First-principles data

At the hybrid DFT (HSE06) level, strontium substituting for scandium (SrSc) in 2H-CuScO2 (P63/mmc) (1/8 substitution) (remark: doubtful: a hybrid seldom loses a moment, so this one has probably kept a false state from its start) shows a theoretical widest DOS gap near the Fermi level E_F of 3.239 eV, a theoretical gap between the highest occupied and lowest unoccupied levels of 0.000 eV, a total spin moment m_s of the cell of 0.000 Bohr magnetons and a highest spin magnetic moment among all atomic sites of 0.000 Bohr magnetons. Experiment gives undoped CuScO2 (phase not stated) an optical gap of 3.3 eV. According to hybrid DFT (HSE06), phosphorus substituting for sulfur (PS) (5-fold site) in ZrBa6S8 (Fm-3m) (1/16 substitution) has a theoretical widest DOS gap near the Fermi level E_F of 1.791 eV, a theoretical gap between the highest occupied and lowest unoccupied levels of 0.000 eV, a total spin moment m_s of the cell of 1 Bohr magnetons and a highest spin magnetic moment among all atomic sites of 0.537 Bohr magnetons. At the DD-RSH-CAM level, AlGa4ScN6 (P3m1) shows a theoretical widest DOS gap near the Fermi level E_F of 3.995 eV and a theoretical gap between the highest occupied and lowest unoccupied levels of 3.995 eV. At the hybrid DFT (HSE06) level, hydrogen substituting for oxygen (HO) (site 7 of 9) in delta-SrSiO3 (1/18 substitution) shows a theoretical widest DOS gap near the Fermi level E_F of 5.987 eV and a theoretical gap between the highest occupied and lowest unoccupied levels of 0.000 eV.